First-principles data

- LaSn₅ (P4/mmm, No. 123): r²SCAN+rVV10 magnetization M 0.0 μB/atom
- ZnBeSe2 (I-42d): evGW0 from r²SCAN minimum direct band gap (evGW0) 4.27 eV
- Li₂RhIn (F-43m, No. 216): r²SCAN formation enthalpy -0.4 eV per atom
- In₄Se₃S₂ (C2/m, No. 12): r²SCAN+rVV10 ρ 5.76 g/cm³, energy above the convex hull of competing phases 57 meV/atom, cohesion energy 3.41 eV per atom, electronic DOS g(E_F) 0.22 per eV per atom